Computed values

Within r2SCAN+rVV10, an isolated Ta adatom on Au(111) (remark: the adatom is metastable, as it's lower once it enters or rearranges the surface) is found to have a d(ad–Au), shortest, most stable site of 2.48 Å, a h_ad at the global-minimum site (zero at the clean surface's outermost atom) of 1.53 Å, an atoms-in-molecules (AIM) charge at the lowest-energy site of 1.31 e and an adatom spin moment magnitude (Hirshfeld) at the preferred adsorption site of 1.07 Bohr magnetons.